Simulation summary

Formula, Symmetry, Method, Result, lab value
Ti5Ge4, Pnma, r²SCAN, shear modulus 86 GPa; Young's modulus 214 GPa, -
SnPtZr, F4̄3m, the relaxation of a second structure type (r2SCAN), theoretical change of the functional's gap to the ZrBeSi-type form -1.12 eV; change of volume to the ZrBeSi-type form -11.0 %, -
Au₂HgSiS₄, I4̄2m, r²SCAN, energy of formation -0.22 eV/atom, -
FeOBr, Pmmn, r2SCAN+U+rVV10, largest atomic moment 3.85 μB; magnetisation 0.00 T; lead of parallel spins over the best other order -107 meV per magnetic atom, -
GaKTe₂, I4̄2d, r2SCAN+rVV10, density 4.30 g/cm³; energy above competing phases 51 meV/atom; cohesive energy 3.03 eV/atom, -
Cu2Al2SeS3, C2, HSE06, theoretical least direct gap 2.85 eV; theoretical band gap with spin-orbit coupling 2.85 eV, -
Sr₅B₄SeO₁₄, P4/mnc, "diffusion Monte Carlo on cohesion (with LDA's fixed nodes, against r2SCAN)", correction by diffusion Monte Carlo to the cohesive energy -0.09 eV per atom, -
ZrS₃, P2₁/m, rev-vdW-DF2, density 3.75 g/cm³; energy above competing phases -102 meV/atom, density 3.82 g/cm³